Simulation summary

With HSEsol, we obtain for an interstitial lithium atom adjacent to an aluminum-on-silicon substitution in low quartz (SiO2) (ground-state structure at each charge state q) (remark: not checked against measurements) a V_rel (q = +1, EF = VBM) of 13.4 Å3 and a relaxation volume ΔV_rel of the +1 charge state, Fermi energy at the conduction band edge of 30.1 Å3.
With ωB97M-V//ωB97X-D3(BJ), we obtain for the gas-phase dissociative electron attachment e⁻ + LaH(iPr)2 → LaH(iPr) + iPr⁻ (remark: not checked against measurements) a thermodynamic threshold (T = 0 K) of 2.87 eV.
Calculations on the nearest metal to an H on metal at an O vacancy holding two H (charge +2) in a-In-Zn-O (cation ratio In:Zn = 1:1) with LAK ΔSCF on r2SCAN geometries (remark: not checked against measurements; a learned potential made the glass; some sites include a lasting rearrangement of the glass) yield an In 3d binding energy shift scatter (1σ, 4 sites where the selected atom is In) of 0.20 eV.
Calculations on the reaction AlCl3(g) → AlCl2* + Cl* (dissociative adsorption; AlCl2 goes to the Ge rest atom and Cl to the Ge adatom) at an adatom and the nearest rest atom (bare Ge and bare Ge) on clean (111) surface of germanium in its 2×2 adatom reconstruction (periodic surface cell, 1.66 nm²) with r2SCAN+rVV10 yield a formed Al-Ge bond length in the final state (FS) of 2.44 Å and a formed Cl-Ge bond length in the final state (FS) of 2.20 Å.